DFT results

formula; space group; system; method; remark; theoretical band gap [eV]
Si3 Sn1; P-4m2; in the unit cell of GeSi3; DFT (PBE); doubtful: the gap is so narrow that the bands may be crossed or inverted; 0.0
YB6; Pm-3m; at 10 GPa; DFT (PBE); -; 0.0